optB88-vdW run on Pt5Au in P-62m finished: DOS within ~0.2 eV of E_F = 1.823 states/eV per atom
v2-sregTM run on GaMnIr₂ in #123 finished: total magnetic moment per atom = 1.00 μB per atom
DFT (LDA) run on ordered Ba₀.₇₅Ca₀.₂₅Te in #123 finished: G_VRH = 20.16 GPa, VRH Young's modulus = 51.09 GPa, elastic modulus C11 = 61.80 GPa, elastic modulus C12 = 37.29 GPa, elastic modulus C13 = 9.82 GPa
DFT (LDA) run on V₂Al in #69 finished: DOS within ~0.2 eV of E_F = 0.884 states/eV per atom, mean magnitude of the group velocity on the Fermi surface = 2.954 10⁵ m/s
PET-MAD-S 1.6+D3(BJ) (machine-learned potential) run on ordered GaTe₀.₅Se₀.₅ in #186 (remark: without LO-TO splitting) finished: highest-frequency Γ mode without LO–TO splitting = 296 cm^-1
PBEsol+DMFT run on ZrNi₄Zn₂Ge in #123 finished: largest long-lived d-shell local moment in the paramagnetic state = 0.049 μB, largest instantaneous d-shell magnetic moment = 0.975 μB, effective mass enhancement = 1.190
DFT-HSE06 run on Hg4S3Se in P3m1 finished: calculated electronic band gap = 0.00 eV
SCAN+rVV10 run on In₄AlNSb₄ in #160 (remark: doubtful: it includes the strain energy of another functional's geometry) finished: formation energy from the elements = -0.01 eV/atom
DFT-r2SCAN run on VIr₄Fe₃ in #139 (remark: not the ground state; doubtful) finished: elastic modulus C13 = 223.3 GPa, elastic modulus C33 = 324.2 GPa, elastic modulus C44 = 126.2 GPa, largest local magnetic moment (spin contribution) = 3.278 μB, ν (Hill average) = 0.325, polycrystalline P-wave velocity = 4.957 km/s
DFT-r2SCAN run on Sr₄Hf₃O₁₀ in #139, ε_biax = -0.5% in the (110) plane finished: unit cell dimension a = 4.096 Å, c-axis lattice parameter = 28.95 Å, crystallographic density D_x = 7.150 g/cc, mean distance to the closest neighbouring atom = 2.187 Å, minimum distance from Hf to its nearest neighbors = 2.047 Å, d_max from Hf to its first coordination shell = 2.069 Å
GFN1-xTB (tight binding) run on TiIr₇ in #225 finished: cell volume per atom = 15.0 Å³/atom
DFT-r2SCAN run on CaBi₂O₆ in #162, ε_biax = -0.5% in the (101̄0) plane (remark: doubtful) finished: harmonic mean of the directional hole effective masses = 3.560 mₑ